cubic yttrium oxide, Al hopping between interstitial positions, path: the lowest for long-range travel, charge +3 by DFT-r2SCAN (remark: not checked against measurements) -> activation energy for migration 1.91 eV, activation volume for migration (positive when the barrier increases with pressure) -4.8 Å3, minimum ∂Em/∂ε_biax over orientations, (001) plane, tensile strain positive -14 meV/%, strain derivative of the migration barrier for biaxial strain in the (001) plane (tensile positive), maximum over orientations 83 meV/%, min. dE_m/dε over orientations (uniaxial stress ∥ [110], tensile ε > 0) -46 meV/%, maximum strain derivative of the migration barrier over orientations, uniaxial stress along [110] (tensile strain positive) 89 meV/%
Si vacancy on CuAl2-structured Hf2Si(110) with Hf termination, outermost atoms shifted to the lowest-energy configuration found without enlarging the as-cut cell by DFT-PBEsol (remark: the same calculation in r2SCAN missed its lab check on pure metals' adatoms; this form of the face wouldn't be stable in equilibrium) -> Em∥, migration barrier in the [1-1-1] direction 0.90 eV, E_f + Em, diffusion ∥ [1-1-1], stoichiometric, 300 °C 2.25 eV, migration energy barrier transverse to [1-1-1] 1.58 eV, Q⊥ (E_f + Em) for diffusion perpendicular to [1-1-1], stoichiometric crystal at 300 °C 2.92 eV